Simulation summary

crystal, space group, theory, remark, result, observed
CrPO4, Imma, r2SCAN+U, -, E_f -2.47 eV per atom, -
CsTbCdTe3, Cmcm, HSE06, 4f levels left out, calculated bandgap 2.25 eV, -
F6PdRe, R-3, r²SCAN, -, maximum magnetic moment on an individual atom 1.34 μ_B; Js 0.11 T, -
Pd2S4Zr, I4_1/a, r²SCAN, -, density 5.67 g cm⁻³; ΔE vs. competing phases 33 meV per atom; atomization energy per atom 4.67 eV per atom, -
AlFe3TaTi, P6_3mc, r²SCAN, -, magnetic moment per atom 0.70 Bohr magnetons per atom, -
Na2AuNbO2, P-6m2, r²SCAN, -, magnetic moment per atom 0.00 Bohr magnetons per atom, -
CuF6MnNa2, P2_1/c, r2SCAN+U, -, density 3.85 g cm⁻³; ΔE vs. competing phases 8 meV per atom, -
B2BeC2, P6_3/mmc, r²SCAN, -, density 2.33 g cm⁻³; ΔE vs. competing phases 36 meV per atom; atomization energy per atom 6.41 eV per atom, -
AgCdF5, C2/c, r²SCAN, -, mass of F2 liberated in step 1 per unit mass of starting material 6.0 %, -
AsAuBa, P6_3/mmc, HSEsol, -, E_f -1.04 eV per atom, -
BeEu2Si3, Fmmm, r²SCAN, -, E_f -0.58 eV per atom, -
B2FeNb2, Pbam, r²SCAN, -, calculated bandgap 0.00 eV, -
K2NiF4-type La2NiO4, -, r²SCAN, -, calculated bandgap 1.12 eV, band gap = 4.0 eV (K2NiF4 type)
BHfSc, P-3m1, r²SCAN, -, V/N 16.9 Å3/atom, -
Ca2O4Ti, I4/mmm, HSE06, -, calculated Eg^dir 3.76 eV, -
UIrSi3, I4mm, GGA-PBE, -, V/N 17.0 Å3/atom, -
BrCl2LaY, C2/m, r²SCAN, -, calculated Eg^dir 0.58 eV, -
AuCsHg, Imm2, r2SCAN+rVV10, -, density 9.58 g cm⁻³; ΔE vs. competing phases 59 meV per atom; atomization energy per atom 2.02 eV per atom; DOS at EF 0.01 per eV per atom, -
Na2Ir3PdB4, C2, r²SCAN, -, V/N 14.3 Å3/atom, -
As3Ba3CuRh2, P-62m, r²SCAN, -, density 6.60 g cm⁻³; atomization energy per atom 4.15 eV per atom; DOS at EF 0.90 per eV per atom, -
BaLaBr5, P21/m, HSE06, -, calculated Eg^dir 4.18 eV, -
CaEr6Ir2Po2, Imm2, r²SCAN, 4f moments left out, magnetic moment per atom 0.11 Bohr magnetons per atom, -
EuCuOSe, P4/nmm, r²SCAN, the magnetic order is undecided, maximum magnetic moment on an individual atom 6.14 μ_B; Js 1.02 T; absolute spin polarisation at the Fermi level 70 %; energy of the lowest non-ferromagnetic order relative to the ferromagnetic state 3 meV per magnetic atom, -
Cl2Cr2Cu2O7, C2/m, r²SCAN, -, magnetic moment per atom 0.00 Bohr magnetons per atom, -